DFT results

According to PBE+D3(BJ), AlBNAs in P-6m2 (under an applied pressure of 4.5 GPa) has a lowest q = 0 optical phonon frequency ν_opt (minus sign if imaginary) of -137.5 cm-1.